Computed values

| crystal | space group | system | method | remark | result |
|---|---|---|---|---|---|
| Cu3Sn | P63/mmc | Ir substituting for Sn, 1 in 6 | DFT-r2SCAN | doubtful | substitution energy 0.6 eV |
| Sc$_{5}$Si$_{3}$ | No. 193 | Bi-on-Sc substitution (BiSc) (8-fold site), 10% Bi | rev-vdW-DF2 | - | density of states within about 0.4 eV of the Fermi level 0.728 states/eV per atom |
| Ir6SnGe | I-42m | - | PET-OMat-S (machine-learned potential) | doubtful: the cell and its end members may not have kept one structure | energy of mixing from Ir3Ge and Ir3Sn in the I4/mcm structure 28.74 meV/atom |
| PdAuIn | No. 166 | (11$\bar{2}$0) surface, 6.6 Å film | HSEsol+SOC | doubtful: it includes the strain energy of another functional's geometry | surface energy 0.9 J/m² |
| PtNiCu$_{2}$ | No. 139 | Co-on-Ni substitution (CoNi), 1 in 8 | DFT-r2SCAN | doubtful: the cells may be in different spin or electronic states, so their differences needn't come from the stated change | mean distance from the doped site to its 12 nearest neighbours 2.599 Å; change in volume per atom 0.558 % |
| Ni | Fm-3m | Sn substituting for Ni, 1 in 27 | DFT-PBEsol | doubtful | net spin moment of the cell 14.09 μB |
| Ag$_{2}$ZnI$_{4}$ | No. 31 | Cd-on-Zn substitution (CdZn), 1 in 4 | PET-OMat-S (machine-learned potential) | - | substitution energy 0.0 eV |
| TiMo$_{2}$Ga$_{2}$ | No. 127 | (100) surface, 10.0 Å film | DFT (LDA) | doubtful: it includes the strain energy of another functional's geometry | surface energy 3.0 J/m² |
| ScZrP$_{2}$ | No. 166 | (11$\bar{2}$0) surface, 3.7 Å film | r²SCAN+SOC | - | theoretical band gap 0.0 eV |
| Rb$_{2}$Li$_{2}$ZnCdSe$_{4}$ | No. 21 | - | PET-OMAD-S (machine-learned potential) | - | bulk modulus 25 GPa |
| TiRu$_{3}$O$_{8}$ | No. 10 | - | DFT-r2SCAN | - | lattice constant a 4.533 Å; lattice constant b 3.068 Å; lattice constant c 9.013 Å |
| Sn$_{3}$PtS$_{5}$Se$_{3}$ | No. 6 | N-on-S substitution (NS) (site 1 of 5), 1 in 10 | DFT (LDA) | doubtful: the moment doesn't fit the electron count, so bands are partly filled on this k-mesh | net spin moment of the cell 0.875 μB; largest spin moment on one atom 0.652 μB |
| Ge$_{6}$Si$_{5}$C | No. 6 | - | DFT-r2SCAN | - | density of states within about 0.4 eV of the Fermi level 0.052 states/eV per atom |
| Cr$_{4}$Ni | No. 69 | (010) surface, 7.7 Å film | N12 | doubtful: it includes the strain energy of another functional's geometry | surface energy 3.1 J/m² |
| Mg$_{2}$HgZnSe$_{4}$ | No. 121 | (100) surface, 5.9 Å film | DFT-HSE06 | - | theoretical band gap 1.5 eV |
| CoPd$_{2}$ | No. 139 | (001) surface, 16.6 Å film | SOGGA | - | magnetic moment 0.9 μB per atom |